formula; case; theory; remark; C_Q(¹¹⁵In) [MHz]
amorphous InGaZnO4; "In atom (bonded to 6 O; 3.10 Å from the defect) at interstitial H (charge +1; as a hydroxyl; nearest metals Zn at 2.5 Å, Zn at 2.5 Å, In at 2.6 Å, In at 2.8 Å and In at 3.1 Å)"; HSE06 on r²SCAN geometries; "such values missed their lab check, which had only other elements; a learned potential made the glass; includes a lasting rearrangement of the glass"; -95